formula & system & functional & result \\
\hline
water-solvated [Pb(H₃SiO₄)(OH)(H₂O)₂] complex & seesaw, singlet, ligand bound by 1 O, protonated at O ×3; ligand, in any protonation state: silicate & ωB97M-V/SMD//B3LYP-D4 with no outer waters & E(HOMO) -9.782 eV; E(LUMO) (may correspond to a diffuse state) 0.678 eV; continuum-model energy of solvation -172.7 kJ mol⁻¹; molecular dipole moment 10.07 D \\
monoanion [VCl₂(OH)₂(H₂O)₂]⁻ in water solution & octahedral structure, 2S + 1 = 3 & ωB97M-V/SMD//B3LYP-D4 with no outer waters & E(HOMO) -8.593 eV; E(LUMO) (may correspond to a diffuse state) 0.621 eV; continuum-model energy of solvation -316.0 kJ mol⁻¹; dipole moment in the center-of-mass frame 10.23 D \\
monoanion [Ti(C₆H₄O₂)₂(OH)(H₂O)]⁻ in water solution & distorted octahedral, singlet, ligand bound by 4 phenolic O; ligand, in any protonation state: catecholate & ωB97M-V/SMD//B3LYP-D4 with no outer waters & E(HOMO) -7.545 eV; E(LUMO) (may correspond to a diffuse state) 0.541 eV; continuum-model energy of solvation -266.9 kJ mol⁻¹; dipole moment in the center-of-mass frame 6.38 D \\
[Ce(C₆H₁₂NO₄)(H₂O)₄]²⁺ dissolved in water & distorted dodecahedral, doublet, ligand bound by 2 alcohol OH, 1 amine N and 1 carboxyl O, protonated at coordinated alcohol O ×2; ligand, in any protonation state: bicinate & ωB97M-V/SMD//B3LYP-D4 with no outer waters & E(HOMO) -9.048 eV; E(LUMO) (may correspond to a diffuse state) 0.334 eV; continuum-model energy of solvation -1017.6 kJ mol⁻¹; dipole moment in the center-of-mass frame 23.78 D \\
aqueous [Au(C3H3N2)2]⁻ & linear, singlet, ligand bound by 2 ring N; ligand, in any protonation state: imidazole & ωB97M-V/SMD//B3LYP-D4 with no outer waters & E(HOMO) -8.311 eV; E(LUMO) (may correspond to a diffuse state) 1.298 eV; continuum-model energy of solvation -194.4 kJ mol⁻¹; dipole moment in the center-of-mass frame 2.34 D \\
aqueous [Ge(C2H2O3)(OH)3]⁻ & trigonal bipyramidal, singlet, ligand bound by 1 alcohol O and 1 carboxyl O; ligand, in any protonation state: glycolate & ωB97M-V/SMD//B3LYP-D4 with no outer waters & E(HOMO) -9.985 eV; E(LUMO) (may correspond to a diffuse state) 0.751 eV; continuum-model energy of solvation -270.0 kJ mol⁻¹; dipole moment in the center-of-mass frame 4.61 D \\
[Pt(C₃H₄N₂)₂(H₂O)₂]²⁺ dissolved in water & square planar, singlet, ligand bound by 2 ring N, protonated at ring N ×2; ligand, in any protonation state: pyrazole & ωB97M-V/SMD//B3LYP-D4 with no outer waters & E(HOMO) -9.668 eV; E(LUMO) (may correspond to a diffuse state) 0.388 eV; continuum-model energy of solvation -788.4 kJ mol⁻¹; dipole moment in the center-of-mass frame 7.30 D \\
monoanion [Zr(C₂H₄NO₂)₂(OH)₃]⁻ in water solution & pentagonal bipyramidal, singlet, ligand bound by 2 amine N and 2 carboxyl O; ligand, in any protonation state: glycinate & ωB97M-V/SMD//B3LYP-D4 with no outer waters & E(HOMO) -10.026 eV; E(LUMO) (may correspond to a diffuse state) 0.765 eV; continuum-model energy of solvation -324.7 kJ mol⁻¹; dipole moment in the center-of-mass frame 6.12 D \\
aqueous [Cd(C₂HO₄)(H₂O)₅]⁺ ion & octahedral, singlet, ligand bound by 1 carboxyl O, protonated at carboxyl O; ligand, in any protonation state: oxalate & ωB97M-V/SMD//B3LYP-D4 with no outer waters & E(HOMO) -10.343 eV; E(LUMO) (may correspond to a diffuse state) 0.312 eV; continuum-model energy of solvation -407.7 kJ mol⁻¹; dipole moment in the center-of-mass frame 18.61 D \\
water-solvated [Ru(CH₂N₅)(OH)(H₂O)₄] complex & octahedral, singlet, ligand bound by 1 ring N; ligand, in any protonation state: 5-aminotetrazolate & ωB97M-V/SMD//B3LYP-D4 with no outer waters & E(HOMO) -7.224 eV; E(LUMO) (may correspond to a diffuse state) 0.614 eV; continuum-model energy of solvation -179.7 kJ mol⁻¹; molecular dipole moment 10.36 D \\
aqueous [VO(H2PO4)(H3PO4)(OH)(H2O)2]⁺ & distorted octahedral, singlet, ligand bound by 2 phosphoryl O, protonated at phosphoryl O ×5; ligand, in any protonation state: phosphate & ωB97M-V/SMD//B3LYP-D4 with no outer waters & E(HOMO) -11.517 eV; E(LUMO) (may correspond to a diffuse state) -1.671 eV; continuum-model energy of solvation -347.6 kJ mol⁻¹; dipole moment in the center-of-mass frame 13.99 D \\
aqueous [PdI(H₂O)₃]⁺ ion & singlet square-planar complex & ωB97M-V/SMD//B3LYP-D4 with no outer waters & E(HOMO) -9.239 eV; E(LUMO) (may correspond to a diffuse state) -1.345 eV; continuum-model energy of solvation -335.0 kJ mol⁻¹; dipole moment in the center-of-mass frame 14.09 D \\
[Y(NH₂O)(H₂O)₆]²⁺ dissolved in water & distorted dodecahedral, singlet, ligand bound by 1 O on N and 1 amine N; ligand, in any protonation state: hydroxylamine & ωB97M-V/SMD//B3LYP-D4 with no outer waters & E(HOMO) -9.374 eV; E(LUMO) (may correspond to a diffuse state) 0.340 eV; continuum-model energy of solvation -911.6 kJ mol⁻¹; dipole moment in the center-of-mass frame 12.23 D \\
aqueous [BaBr(H2O)7]⁺ & distorted dodecahedral, singlet & ωB97M-V/SMD//B3LYP-D4 with no outer waters & E(HOMO) -9.312 eV; E(LUMO) (may correspond to a diffuse state) 0.239 eV; continuum-model energy of solvation -347.8 kJ mol⁻¹; dipole moment in the center-of-mass frame 18.60 D \\
aqueous [CuF2(H2O)4]⁺ & octahedral, triplet & ωB97M-V/SMD//B3LYP-D4 with no outer waters & E(HOMO) -12.233 eV; E(LUMO) (may correspond to a diffuse state) -3.249 eV; continuum-model energy of solvation -407.7 kJ mol⁻¹; dipole moment in the center-of-mass frame 12.27 D \\
[WO(C₂O₄)₃]²⁻ dissolved in water & pentagonal bipyramidal, singlet, ligand bound by 6 carboxyl O; ligand, in any protonation state: oxalate & ωB97M-V/SMD//B3LYP-D4 with no outer waters & E(HOMO) -10.289 eV; E(LUMO) (may correspond to a diffuse state) -0.609 eV; continuum-model energy of solvation -613.3 kJ mol⁻¹; dipole moment in the center-of-mass frame 6.16 D \\